Formula; Space group; Case; Functional; Remark; ΔE_f [eV]
SiO2; C2; neutral Cu interstitial, 36-atom cell, O-rich; MACE-MPA-0+D3(BJ) (machine-learned potential); -; 2.29
ZrTi₂N₃; P3̄m1; neutral point defect Hᵢ, 24-atom host supercell, chemical potentials taken from the elemental phases; DFT-LDA; doubtful: it includes the strain energy of another functional's geometry; 1.34
W₆Mo; C2/m; neutral point defect V_{W} (next to 1 Mo and 7 W), 28-atom cell, W-rich growth conditions; r²SCAN; -; 3.63
NaLiNb2O6; R3; neutral Li-on-Nb antisite (site 2 of 2), 40-atom cell, from the pure elements; GGA-PBE; -; 12.29